Q: What does rev-vdW-DF2 give for atomic Al adsorbed on Al/Ni-terminated NiAl(110) precovered with 6.4 O per nm² (surface cell area 0.94 nm²) (remark: this method missed its lab check on clean surfaces; the search may have missed a lower arrangement of the layer)?
A: The formation energy (against Al(s)) is -0.52 eV and the change in adsorption energy from the clean surface (positive if weaker) is -0.70 eV.

Q: What does r²SCAN give for the O-site F dopant in amorphous InGaZnO (In/Ga/Zn = 2/1/1) (O site with d(O–Zn) = 1.94 Å and d(O–In) = 2.12, 2.14, 2.19 Å in the defect-free cell, εF at CBM, μ = ½E(F2) and ½E(O2)) (remark: a learned potential made the glass; not checked against measurements; one site in one model)?
A: The formation energy (charge +1) is -0.89 eV.

Q: What does optB88-vdW//rev-vdW-DF2 give for CH3CH(C)NCHCNC(CH2)CH2* on Ni(111) (remark: the same calculation in rev-vdW-DF2 missed its lab check)?
A: The formation energy (against CH4(g), NH3(g) and H2(g)) is 8.78 eV.

Task: estimate the r²SCAN+rVV10//rev-vdW-DF2 result for Al(C2H5)F adsorbed on Al/Ir-terminated IrAl(110) (remark: the same calculation in rev-vdW-DF2 missed its lab check).
Answer: formation energy (against Al(s), CH4(g), HF(g) and H2(g)) -2.15 eV

Task: estimate the rev-vdW-DF2 result for CNH2 adsorbed on N/Ti-terminated TiN(100) (remark: this method missed its lab check).
Answer: formation energy (against CH4(g), NH3(g) and H2(g)) 2.74 eV

Q: What does optB88-vdW//rev-vdW-DF2 give for CH2CN* on Mo(110) (remark: the same calculation in rev-vdW-DF2 missed its lab check)?
A: The formation energy (against CH4(g), NH3(g) and H2(g)) is 1.13 eV.

Q: What does optB88-vdW//rev-vdW-DF2 give for MoCl on Si-terminated tetragonal MoSi2(112) with 12.1 preadsorbed O atoms per nm² (surface cell area 1.24 nm²) (remark: the same calculation in rev-vdW-DF2 missed its lab check on clean surfaces; the surface itself rearranges; the layer rearranges into a higher form than its reference, and a lower one may exist; an adsorbed atom has sunk below the surface; the layer has a lower arrangement that the search missed; may include a further rebuilding of the surface)?
A: The formation energy (against Mo(s), HCl(g) and H2(g)) is 0.62 eV and the change in adsorption energy from the clean surface (positive if weaker) is 2.10 eV.

Q: What does rev-vdW-DF2 give for Ni(CH2CHCH2)(CH2CHCH) on Si-terminated NiSi2(111) (remark: this method missed its lab check)?
A: The formation energy (against Ni(s), CH4(g) and H2(g)) is 4.86 eV.

Task: estimate the rev-vdW-DF2 result for SiCl adsorbed on Ni/Si-terminated NiSi(111) precovered with 3.5 Cl per nm² (1.16 nm² cell) (remark: this method missed its lab check on clean surfaces).
Answer: formation energy (against SiH4(g), HCl(g) and H2(g)) -1.57 eV and change in adsorption energy from the clean surface (positive if weaker) 0.31 eV

Task: estimate the HISS result for N on O's site in amorphous Ga-Zn oxide (Ga:Zn = 5:1) (at an O site originally bonded to Ga at 1.81 Å, Ga at 1.87 Å, Ga at 1.96 Å, Fermi level at the conduction band minimum, against ½N2 and ½O2) (remark: a learned potential made the glass; not checked against measurements, and a related check on crystals missed; one site in one model).
Answer: formation energy (charge +1) 7.16 eV and formation energy (charge -1) 2.91 eV

Task: estimate the RPBE//rev-vdW-DF2 result for Hf(MeCp)(NH) adsorbed on Hf/N-terminated HfN(100) (remark: the same calculation in rev-vdW-DF2 missed its lab check).
Answer: formation energy (against Hf(s), CH4(g), NH3(g) and H2(g)) 5.57 eV

Task: estimate the rev-vdW-DF2 result for CH2CH2CCCHCHC* on Ir(211) (remark: this method missed its lab check).
Answer: formation energy (against CH4(g) and H2(g)) 5.65 eV

Task: estimate the HISS result for F_i in amorphous InGaZnO4 (site occupied as fluoride at defect charge -1, F shared by two In cations 2.08 and 2.15 Å away, electron chemical potential at the CBM, ½F2 reference state) (remark: a learned potential made the glass; not checked against measurements; one site in one model).
Answer: formation energy (charge -1) -3.62 eV

Q: What does HSE give for interstitial Cl in amorphous In-Ga-Zn oxide (In:Ga:Zn = 4:2:3) (at a site where it rests at charge -1 as a chloride ion, with Cl bonded to Zn at 2.61 Å, In at 2.61 Å, In at 2.87 Å, In at 2.90 Å, Fermi level at the conduction band minimum, against ½Cl2) (remark: a learned potential made the glass; not checked against measurements; one site in one model)?
A: The formation energy (charge -1) is -0.43 eV.

Task: estimate the HSE result for vacant O site near the boundary between non-crystalline HfO2 and non-crystalline InGaZn4O7 (with the Fermi level at the a-InGaZn4O7 VBM and O2 molecules as reference state, 6.6 Å into a-InGaZn4O7 from interface 2, bonds to 1 gallium, 1 indium and 2 zinc) (remark: one site in one model; not checked against measurements).
Answer: formation energy (charge +1) 1.92 eV and formation energy (charge 0) 3.90 eV

Task: estimate the rev-vdW-DF2 result for CH2C(CH)OH* on Cu(111) (remark: this method missed its lab check).
Answer: formation energy (against CH4(g), H2O(g) and H2(g)) 4.25 eV